Simulation summary

| crystal | symmetry | theory | E$_f$ [eV/atom] |
|---|---|---|---|
| SrAuNiBiSb | P4/nmm, No. 129 | GGA-PBEsol | -0.50 |